{"compound": "monoclinic Zn₂HgSe₂Te", "space_group": "Cm", "system": "on the lattice of Cd2HgSe2Te", "method": "CAM-B3LYP", "calculated smallest direct gap [eV]": 2.941}